Calculated properties

EV93 gives a neutral Al vacancy in AuCuAl (Ama2) (36-atom cell) a DOS near E_F (about ±0.4 eV) of 0.288 states/eV per atom.